Simulation summary

The reaction MoCl5 → MoCl4* + Cl* at a full inhibitor layer of benzoic acid (bound by PhCOOH → C7H5O2* + ½ H2; 5.6 per nm²), less one molecule per cell, on clean TiN (100) facet (surface cell area 1.78 nm²) was studied in r2SCAN+rVV10, where its Bader charge of the reacting Ti atom at the transition state equals 1.98 e, its Bader charge of the reacting Mo atom at the transition state equals 1.64 e and its Bader charge of the reacting Cl atom at the transition state equals -0.65 e.